First-principles data

gaseous TaF5(OMe2), name: (dimethyl ether)pentafluorotantalum; binary-encounter-Bethe (BEB) theory on Hartree-Fock orbitals with an ωB97M-V threshold (remark: not checked against measurements; Hartree-Fock's electronic state may differ from DFT's); peak electron-impact total ionization cross section (TICS): 14.0 Å²; electron energy at the peak of the ionisation cross section: 110 eV
adsorbate-free Ru (0001) facet, C atom (in C14H16Ru; bonded to 3 H and C; one of 2 alike) of reacted Ru(EtCp)2 (split into C14H16Ru (on Ru) and 2 × H (on Ru)), adsorbate coverage of 0.99 per nm²; r²SCAN ΔSCF on r²SCAN+rVV10 geometries (remark: not checked against measurements; other products may be lower; the hole is probably overscreened in this small cell; a charge-transfer final state, so the main line may lie higher); core-level C 1s binding-energy shift (relative to C bonded to 3 H and C in gaseous Ru(EtCp)2, after adding the adsorbate-free surface's work function): 0.19 eV; final-state (screening) part of the C 1s shift (relative to C bonded to 3 H and C in gaseous Ru(EtCp)2, after adding the adsorbate-free surface's work function): -1.35 eV
amorphous indium gallium zinc oxide with an atomic ratio of In:Ga:Zn = 2:1:1, Ga atom (bonded to 4 O; 2.35 Å from the defect) at interstitial H (charge +1; as a hydroxyl; nearest metals Ga at 2.3 Å, In at 2.4 Å, Ga at 2.5 Å, Ga at 2.8 Å and In at 3.0 Å); HSE06 on r²SCAN geometries (remark: such values missed their lab check; a learned potential made the glass); C_Q(⁷¹Ga): -15.7 MHz
the reaction SiCl2F* → SiClF* + Cl* on Si-terminated C49-TiSi2(021) (axes a < c < b); harmonic transition-state theory on RPBE//rev-vdW-DF2 (remark: the barrier may be too low, as DFT didn't follow the whole path); log10 k_fwd (s⁻¹) at 200 °C: 7.4; log10 k_fwd (s⁻¹) at 300 °C: 8.4; log10 k_fwd (s⁻¹) at 400 °C: 9.0; log10 of the reverse rate constant in s⁻¹ at 300 °C, per site at unit coverages: 5.0
phosphosilicate glass (PSG) with P:Si = 1:8 (Si32P4O74 model), one CO2 molecule, saddle-point configuration at one amorphous cell's Si10O10 ring bottleneck, nearest atom 2.09 Å from the center in the gas-free matrix, minimum penetrant–matrix distance C–O 2.52 Å; r²SCAN+rVV10 (remark: the glass is a bond-switching model); total Bader charge of the molecule: -0.04 e; longest intramolecular bond length: 1.167 angstrom; maximum displacement d_max of any glass atom: 0.50 angstrom; host strain energy: 0.48 eV
isolated neutral Mo–Re diatomic system, CM-frame energies, classical scattering off the repulsive wall of the lowest electronic state found; scalar-relativistic ωB97M-V (remark: not checked against measurements); σMT(E = 100 eV): 4.67 Å²; σMT(E = 300 eV): 3.21 Å²; σMT(E = 1000 eV): 1.93 Å²; σMT(E = 3000 eV): 1.08 Å²
freestanding 2H-phase MoS2 monolayer with one S atom replaced by N under 4% in-plane biaxial tension; rev-vdW-DF2 (remark: a lower bound, as the guest's own compounds aren't counted; not checked against measurements); energy of formation when neutral, molybdenum-rich, taking nitrogen from N2 gas: 0.77 eV; energy of formation when neutral, sulfur-rich, taking nitrogen from N2 gas: 2.04 eV
monoclinic HfO2(-111) hydroxylated to 2.3 bridged and 2.3 terminal OH groups/nm², Cl atom (bonded to B, and to Hf of the surface; one of 2 alike) of intact adsorbed BCl3, adsorbate coverage of 0.76 per nm²; r²SCAN ΔSCF on r²SCAN+rVV10 geometries (remark: not checked against measurements; a bond of the surface opens); Cl 2p3/2 core-level shift with respect to B-bound Cl in gaseous BCl3: -2.74 eV; initial-state component of the Cl 2p3/2 binding energy shift with respect to Cl bound to B in gaseous BCl3: -1.16 eV; core-hole screening part of the Cl 2p3/2 CLS relative to Cl bonded to B in an isolated BCl3 molecule: -1.58 eV
alpha-As2Te3 (C2/m), Si on As's site, on the 4i site with 6 Te neighbours at a mean 2.87 Å; HSE06; dNN(Si–Te) at q = +1: 2.63 angstrom; Si dopant offset from the lattice site at q = +1: 0.08 angstrom; dNN(Si–Te) at q = 0: 2.66 angstrom; Si dopant offset from the lattice site at q = 0: 0.06 angstrom; dNN(Si–Te) at q = -1: 2.72 angstrom; Si dopant offset from the lattice site at q = -1: 0.12 angstrom
SiC* → C* + Si* on Mo(110); r²SCAN+rVV10//rev-vdW-DF2 (remark: not checked against measurements); reaction energy for separately adsorbed reactants and products: -0.41 eV
conversion of aqueous [Co(H2O)6]²⁺ to [Co(CH3S)(H2O)5]⁺ by uptake of CH3S⁻ and loss of H2O, ligand, in any protonation state: methanethiolate; ωB97M-V/SMD//B3LYP-D4 with 12 explicit outer waters (remark: this method missed its lab check; the method's mean absolute error on like measurements is 1.8 log units; a structure keeps a stray imaginary mode); common logarithm of the equilibrium binding constant at 25 °C: 6.2; standard-state reaction Gibbs free energy (25 °C): -35.5 kJ mol⁻¹
clean GaN(10-10), reaction Zn (adatom) + Ga (top layer) → Zn (top layer) + Ga (adatom) (incorporation of an adatom), 1.32 nm² cell; r²SCAN+rVV10; average bond length between the Zn adatom and the host atoms: 2.60 angstrom; average bond length between Zn in the topmost layer and the host atoms: 1.94 angstrom
gas-phase dissociation AlPhCl → AlCl + Ph; B2GP-PLYP-D3(BJ)//ωB97X-D3(BJ) (remark: not checked against measurements); bond dissociation energy at 0 K: 1.99 eV
H-terminated Ge(100)-(2×1) (one H per dimer atom), ordered monolayer of the alkene C8H8 (Ge-H* + R-CH=CH2 → Ge-CH2CH2R*, R = phenyl), surface density 3.13 molecules per nm², 2 in each cell; rev-vdW-DF2 (remark: this kind of calculation missed its lab check; such tilts were far too large); average chain tilt angle with respect to the surface normal: 26 degrees
H-H bond scission in adsorbed H2 to give 2 H* on Rh(111) precovered by 7.9 H nm⁻², A = 1.01 nm²; optB88-vdW//rev-vdW-DF2 (remark: not checked against measurements); reaction energy for separately adsorbed reactants and products: -0.48 eV
single Ir adatom at an A-type step on Ir(111) with Ni in every other edge site; PBEsol (remark: the adatom is metastable, as it's lower once it enters or rearranges the surface; the added element's arrangement is assumed); closest Ir contact distance at the base of the step: 2.50 angstrom; adatom Bader charge at the step's foot: -0.10 e; magnitude of the Hirshfeld spin moment at the step's foot: 0.00 μB
Al self-diffusion along the Σ3 (112)[1-10] symmetric tilt grain boundary in fcc Al; r2SCAN (remark: this method missed its lab check); Q ∥ [1-10] (incl. any defect formation): 0.98 eV; Q ∥ [11-1] (incl. any defect formation): 1.07 eV; change in diffusion activation energy from bulk to boundary (direction of lowest activation energy): -0.53 eV
InN, silicon at the indium position, μi = μi(pure element) for every species; rev-vdW-DF2 with HSE06 band edges (remark: an unsure finite-size correction; not checked against measurements); E_form (EF at midgap): -3.61 eV; most stable charge state with the Fermi level at midgap: 1 e
GaN, lithium at the gallium position, charge +1, spin 3/2, about Cs symmetry, nucleus: Ga with 4 N at 1.93 to 1.95 Å, 1.95 Å from the atom with the most spin, mean of 2 alike; r²SCAN on HSE06 geometries (remark: a lower, rearranged state exists; the ground state is unsure); ⁶⁹Ga quadrupole coupling constant: 10.9 MHz; integrated spin magnetization in the atom's Voronoi volume: -0.006 electrons
ZnO (P63mc) with Sb on 1.39% of the Zn sites (5.9×10²⁰ cm⁻³), periodic array of neutral dopants, at the undoped r2SCAN lattice, site symmetry 3m, no spin-orbit coupling; TASK on r²SCAN geometries (remark: not checked against measurements; another form is close in energy, and other methods may prefer it); EF − EC: 0.636 eV
model native oxide of W: a-WO3, 4.1 OH nm⁻², reaction O-H* + MoO2Cl2 → O-MoOCl2(OH)*, supercell area of 1.46 nm²; HSE06-D3(BJ)//r²SCAN+rVV10 (remark: r2SCAN+rVV10 missed its lab check on barriers; one patch of a glass that a learned potential made); activation barrier from the adsorbed state: 0.30 eV; transition-state energy relative to the separated reactants: -0.57 eV
gaseous OsH2, name: osmium dihydride; ωB97X-D3(BJ); r(Os-H) (center to ligand): 1.591 angstrom; H–Os–H interatomic angle: 106 degrees
amorphous indium gallium zinc oxide with an atomic ratio of In:Ga:Zn = 1:4:1, O atom (bonded to 2 In and 1 Ga; 3.39 Å from the defect) at interstitial H (charge -1; as H on metal; nearest metals Ga at 1.6 Å, Ga at 2.5 Å, In at 2.7 Å, Ga at 2.9 Å and Ga at 3.4 Å); r2SCAN (remark: not checked against measurements; a learned potential made the glass; usually not the lowest form at this charge; without the cell's charged background, about 0.2 eV higher per unit of positive charge; with the core hole its sign may differ); initial-state oxygen 1s core-electron binding energy minus its mean value in the film without defects: -0.54 eV; ΔEB(O 1s, initial state) with respect to the same site in the defect-free cell: -0.01 eV
adsorbate-free Co (0001) facet, Cl atom (in Cl3MoO; bonded to Mo, and to 2 Co of the surface) of the adsorbed product of the step MoOCl4 → MoOCl3* + Cl*, adsorbate coverage of 1.19 per nm²; RPBE ΔSCF on r²SCAN+rVV10 geometries (remark: not checked against measurements; the product may have lower forms); BE(Cl 2p3/2) + Φ(adsorbate-free surface) − BE(Cl 2p3/2, Cl bonded to Mo in MoOCl4 gas): -2.29 eV
InGaZnO4 with an amorphous structure, Ga atom (bonded to 4 O; 3.04 Å from the defect) at interstitial H (charge -1; as a hydroxyl; nearest metals Ga at 2.2 Å, Zn at 2.4 Å, Ga at 2.4 Å, In at 2.9 Å and Ga at 3.0 Å); r2SCAN (remark: not checked against measurements; a learned potential made the glass; metals trap two of the electrons, and in HSE06 such forms are almost never as stable as charge +1; includes a lasting rearrangement of the glass; without the cell's charged background, about 0.2 eV higher per unit of positive charge; with the core hole its sign may differ); initial-state gallium 1s core-electron binding energy minus its mean value in the film without defects: 0.11 eV; ΔEB(Ga 1s, initial state) with respect to the same site in the defect-free cell: 0.13 eV
gas-phase dissociation TiCl3(NHMe)⁻ → TiCl2(NHMe) + Cl⁻; ωB97M-V//ωB97X-D3(BJ) (remark: not checked against measurements; unsure, as CCSD(T) disagrees); D(0 K): 2.67 eV
amorphous indium gallium zinc oxide with an atomic ratio of In:Ga:Zn = 3:1:1, mean spectrum of 8 random O atoms, defect-free quenched configuration #2, spectral broadening 1 eV, measured ZnO peak used as the energy calibration standard; r²SCAN with a full core hole (remark: such values missed their lab check; a learned potential made the glass); oxygen K-edge photoabsorption onset (defined by σ reaching 0.25 Mb): 531.48 eV; center of gravity of the O K-edge absorption from 528 to 548 eV: 538.33 eV; E_peak (O K-edge XAS, peak 1 of 2): 533.7 eV; energy of the 2nd of 2 peaks in the O K-edge XANES: 537.3 eV
the reaction SiHN(C(CH3)(NCH3))(CH3)* → Me-amd* + SiH* on Ru/Si-terminated CsCl-type RuSi(110), Me-amd: N,N'-dimethylacetamidinate; harmonic transition-state theory on rev-vdW-DF2 (remark: this method missed its lab check on barriers); log10 k_fwd (s⁻¹) at 200 °C: 7.6; log10 k_fwd (s⁻¹) at 300 °C: 8.4; log10 k_fwd (s⁻¹) at 400 °C: 9.0; log10 of the reverse rate constant in s⁻¹ at 300 °C, per site at unit coverages: 10.1
bare (110) face of tungsten, reaction MoCl5 → MoCl4* + Cl* at a full inhibitor layer of butanethiol (bound by BuSH → C4H9* + S* + ½ H2; 2.7 per nm²), less one molecule per cell,, supercell area of 1.48 nm²; optB88-vdW//r²SCAN+rVV10 (remark: not checked against measurements; an unconfirmed saddle); transition-state energy relative to the separated reactants: -4.60 eV; activation barrier from the adsorbed state: 0.54 eV; ETS(inhibited) − ETS(uninhibited), each at its best site: 1.39 eV
amorphous TiO2 with 4.1 OH per nm², carrying the product of O-H* + MoO2Cl2 → O-MoO2Cl* + HCl, H2 adsorbed, supercell area of 1.46 nm²; ωB97M-V//r²SCAN+rVV10 (remark: not checked against measurements; one patch of a glass that a learned potential made; the precursor's own reaction is doubtful); molecular adsorption energy (negative if bound): -0.05 eV
O vacancy in amorphous In–Ga–O with a cation ratio In:Ga of 2:1, EF at CBM, ½O2 as reference state, 180-atom structure no. 6; HSE06 (remark: a learned potential made the glass; not checked against measurements; corrected for the glass's own relaxation); formation plus migration energy for long-range diffusion, from the lowest-energy site, charge state +2: 3.04 eV
amorphous Al2O3 with 7.2 OH/nm², reaction Hf(OtBu)4 → Hf(OtBu)3* + OtBu* (Hf(OtBu)4 = tetrakis(tert-butoxo)hafnium), 10 Pa gas pressure, 2.22 nm² cell; transition-state theory on ωB97M-V//r²SCAN+rVV10 (remark: r2SCAN+rVV10 missed its lab check on sticking probabilities; includes a surface proton's move; one patch of a glass that a learned potential made; the saddle may be that of another motion; the slab has a lower form; with estimated vibrations); log10 of the forward rate constant from the adsorbed state (s⁻¹) at 250 °C: 4.9